Simulation summary

## trigonal Ti2MnI6 (P-3m1, trigonal)
r2SCAN+U+rVV10 results
net magnetic moment μ: 0.00 μ_B/atom

## LaAl(BO3)2 (R-3)
hybrid DFT (HSE06) results
net magnetic moment μ: 0.00 μ_B/atom

## antifluorite Na2S
r2SCAN+rVV10 results
net magnetic moment μ: 0.00 μ_B/atom

## orthorhombic Ir3LaSi2 (Cccm, orthorhombic)
DFT (r2SCAN) results
net magnetic moment μ: 0.00 μ_B/atom

## hexagonal NiCsCl3 (P63/mmc, hexagonal)
DFT (r2SCAN) results
net magnetic moment μ: 0.00 μ_B/atom

## monoclinic VFeLi3O5 (Cm, monoclinic)
DFT (r2SCAN) results
net magnetic moment μ: 0.00 μ_B/atom

## FeTiF7 (Imma)
r2SCAN+U results
net magnetic moment μ: 0.00 μ_B/atom

## hexagonal TiScC2 (P63/mmc, hexagonal)
DFT (r2SCAN) results
net magnetic moment μ: 0.00 μ_B/atom

## hexagonal BeNaP (P63/mmc, hexagonal)
LAK results
net magnetic moment μ: 0.00 μ_B/atom

## Th5Sn3B (P63/mcm)
DFT (r2SCAN) results
net magnetic moment μ: 0.00 μ_B/atom

## monoclinic Al4Zn2Cu2Te9 (C2, monoclinic)
r2SCAN+rVV10 results
net magnetic moment μ: 0.00 μ_B/atom

## orthorhombic PbLiF3 (Pnma, orthorhombic)
r2SCAN+rVV10 results
net magnetic moment μ: 0.00 μ_B/atom

## monoclinic VPa2O6 (C2/m, monoclinic)
DFT (r2SCAN) results
net magnetic moment μ: 0.00 μ_B/atom

## cubic RhNaK2H6 (Fm-3m, cubic)
DFT (r2SCAN) results
net magnetic moment μ: 0.00 μ_B/atom

## trigonal ZnSr3Sb2O9 (P-3m1, trigonal)
r2SCANh results
net magnetic moment μ: 0.00 μ_B/atom

## ZnSn2Cl6 (P21/c)
r2SCAN+rVV10 results
net magnetic moment μ: 0.00 μ_B/atom